Crystal, Symmetry, Functional, Electronic density of states N(EF) with SO coupling [per eV per atom]
Ag2 Hg1 Se3 Sn1 Te1, No. 8, r²SCAN+rVV10, 0.003